First-principles data

crystal; symmetry; case; functional; remark; surface energy σ [J/m2]
cobalt phosphoselenide; Pca21; (0 1 0) slab, 11.1 Å thick; TM; doubtful: it includes the strain energy of another functional's geometry; 1.05
In2Ga3P4As; Imm2; (1 0 0) slab, 6.0 Å thick; MACE-MPA-0 (machine-learned potential); -; 0.62